Simulation summary

When the interstitial-substitutional C-S pair (S on the Ru site) in Ru in No. 194 (96-atom host supercell, defects separated by 3.68 Å, no host atom adjacent to both, 6 ruthenium atoms next to the carbon) is calculated with r2SCAN, the displacement of S from the ideal lattice site is 0.51 angstrom.